Relaxed structures from a DFT study of Ni on La's site in La2O3 (P-3m1)

They can include metastable forms and reference structures, such as a clean host or a free molecule. Learned potentials proposed many of the starting structures, and made any amorphous part.

A periodic cell (La47NiO72, charge -3), relaxed in HSE06:
120
Lattice="0 13.6321 0 11.8057 -6.816 0 0 -6.816 -12.254" pbc="T T T"
O 9.869 -10.229 -12.232
O 7.909 -6.841 -12.189
O 5.837 -3.456 -12.243
O 9.816 -3.436 -12.232
O 1.948 -3.005 -12.185
O 7.794 -0.051 -12.202
O 11.515 -0.141 -12.163
O 3.941 0.048 -12.228
O 5.924 3.332 -12.216
O 4.189 -6.967 -12.037
La 11.796 -11.319 -10.81
La 9.807 -7.963 -10.752
La 3.959 -4.545 -10.788
La 1.995 5.753 -10.839
La 5.89 -7.962 -10.718
La 7.881 -4.573 -10.731
La 11.797 -4.522 -10.724
La 5.912 -1.153 -10.734
La 1.979 -1.108 -10.722
La 9.851 -1.132 -10.743
La 7.851 2.236 -10.727
La 3.945 2.268 -10.712
O 1.958 -5.599 -10.188
O 7.873 -9.152 -10.082
O 11.79 -9.046 -10.073
O 9.857 -5.684 -10.065
O 7.86 -2.322 -10.08
O 1.957 1.213 -10.1
O 9.836 1.163 -10.07
O 0.041 4.544 -10.083
O 3.9 4.503 -10.059
O 5.922 -5.66 -10.043
O 3.948 -2.267 -10.048
O 5.882 1.117 -10.033
O 11.799 -11.334 -8.364
O 9.759 -7.985 -8.369
O 1.984 5.807 -8.439
O 5.897 -7.955 -8.277
O 7.875 -4.559 -8.272
O 3.946 -4.549 -8.326
O 5.958 -1.171 -8.321
O 9.834 -1.122 -8.281
O 7.87 2.242 -8.27
O 11.798 -4.526 -8.233
O 1.979 -1.084 -8.221
O 3.921 2.253 -8.205
La 11.772 -9.043 -7.652
La 9.869 1.151 -7.658
La 0.073 4.613 -7.676
La 3.867 4.573 -7.654
La 1.95 8.021 -7.699
La 5.901 -5.682 -7.64
La 9.84 -5.738 -7.632
La 3.96 -2.263 -7.635
La 7.895 -2.295 -7.646
La 5.9 1.09 -7.605
La 1.936 1.172 -7.562
La 7.84 4.515 -7.65
O 11.478 -6.996 -6.274
O 1.95 3.836 -6.305
O 1.982 -3.433 -6.151
O 4.212 -0.167 -6.153
O 0.038 6.906 -6.191
O 7.845 -6.859 -6.12
O 5.916 -3.446 -6.115
O 7.891 -0.029 -6.081
O 5.951 3.381 -6.077
O 9.859 3.415 -6.124
O 3.923 6.823 -6.108
O 9.817 -3.405 -6.047
O 1.878 1.225 -5.109
La 9.827 -7.975 -4.635
La 3.944 -4.55 -4.603
La 7.862 -4.568 -4.593
La 11.706 -4.459 -4.611
La 2.035 -1.066 -4.584
La 5.904 -1.146 -4.582
La 9.819 -1.123 -4.601
La 3.944 2.203 -4.571
La 7.871 2.259 -4.592
La 5.886 5.633 -4.594
La 1.991 5.735 -4.649
La 0.022 9.143 -4.607
O 9.816 -5.718 -3.988
O 3.942 -2.316 -3.959
O 0.053 -2.214 -3.961
O 9.867 1.153 -3.95
O 3.915 4.491 -3.961
O 0.015 4.627 -4.006
O 7.905 -2.311 -3.93
O 5.953 1.13 -3.94
O 7.843 4.515 -3.934
O 5.899 7.915 -3.941
O 1.963 8.016 -3.944
O 11.664 -4.432 -2.301
O 9.852 -1.125 -2.157
O 1.989 -1.003 -2.197
Ni 2.935 0.595 -2.221
O 3.857 2.209 -2.182
O 5.868 5.637 -2.153
O 1.993 5.745 -2.221
O 9.812 5.651 -2.194
O 3.951 9.1 -2.163
O 0.003 9.157 -2.176
O 7.886 -4.589 -2.148
O 5.99 -1.199 -2.144
O 7.862 2.25 -2.138
La 9.93 -5.696 -1.542
La 7.924 -2.319 -1.503
La 3.942 -2.209 -1.526
La 5.843 1.069 -1.514
La 9.872 1.158 -1.507
La 0.067 4.533 -1.546
La 3.851 4.476 -1.524
La 7.858 4.523 -1.512
La 5.888 7.926 -1.5
La 1.963 7.998 -1.512
La 0.047 11.467 -1.529
O 1.977 10.326 -0.073
O 0.007 6.926 -0.027
